Simulation summary

[mBEEF] Ca3Mg4La (P4/mmm, No. 123), neutral La antisite on the Ca site (La_Ca) (site 1 of 2), 32-atom cell, from the pure elements (remark: doubtful: it includes the strain energy of another functional's geometry): defect formation enthalpy ΔHf = -0.2 eV
[rMS-RPBEl] Ga3AlP2As2 (Fmm2), neutral As-on-P antisite, 32-atom cell, from the pure elements (remark: doubtful: it includes the strain energy of another functional's geometry): defect formation enthalpy ΔHf = 0.2 eV
[PET-OMat-S (machine-learned potential)] InGa6P3As4 (P1, No. 1), neutral vacant As site (Va_As) (site 1 of 4), 28-atom cell, from the pure elements: defect formation enthalpy ΔHf = 3.0 eV
[rVV10] Mg3Pd4Sb (R-3m, No. 166), neutral vacant Mg site (Va_Mg) (8-fold site), 32-atom cell, from the pure elements (remark: doubtful: it includes the strain energy of another functional's geometry): defect formation enthalpy ΔHf = 2.1 eV
[PBEsol] HfIn2 (P4/mmm), neutral C interstitial, 24-atom cell, Hf-rich: defect formation enthalpy ΔHf = -0.2 eV
[r2SCAN+D3(BJ)-ATM] CdZn5SSe5 (Cm, No. 8), neutral vacant Zn site (Va_Zn) (site 4 of 5), 36-atom cell, from the pure elements: defect formation enthalpy ΔHf = 3.8 eV
[MACE-MPA-0 (machine-learned potential)] MgPb5S2Se4 (P-1), neutral Se-on-Pb antisite (next to 2 S and 4 Se), 36-atom cell, from the pure elements: defect formation enthalpy ΔHf = 1.8 eV
[HSE06] Ba2IrO6 (P63mc, No. 186), neutral vacant Ir site (Va_Ir), 54-atom cell, from the pure elements (remark: doubtful: it includes the strain energy of another functional's geometry): defect formation enthalpy ΔHf = 9.0 eV